Simulation summary

Crystal; Symmetry; System; Theory; Computed minimum direct energy gap [eV]
CdSnO₂; #99; under an applied pressure of 4 GPa; HSE06@PBE; 1.457
ordered Sn₀.₂₅Si₀.₇₅C; #215; uniaxially strained by +1.6% along [111]; HSE06@PBE; 2.472
AgBP2S6; -; sheet, -0.75% biaxial strain in its plane; DFT-PBE; 1.265
PtSnS₂Se₂; -; 2D form, uniaxial strain of +0.5% in the sheet plane, transverse to the shortest primitive vector; DFT (LDA); 1.306